Calculated properties

trigonal CaMg5As4 (space group P-3m1) / PET-MAD-S 1.6 (machine-learned potential) / enthalpy of formation: -0.95 eV atom⁻¹